Simulation summary

crystal; symmetry; system; theory; result
orthorhombic SrCo2O3; Cmmm; -; PBE; magnetic moment per atom 0.56 μB/atom
Cu3Au-type ScIr3; -; -; PET-OMat-S (machine-learned potential); atomic volume 15.4 Å3/atom
R-niobium pentoxide; C2/m; -1% strain applied along the [100] axis; PBE; harmonic mean of the directional hole effective masses 1.948 m_0
hexagonal Co2OS; P-6m2; pressurized to 2.5 GPa; BLYP; avg. Fermi velocity vF 1.793 10⁵ m/s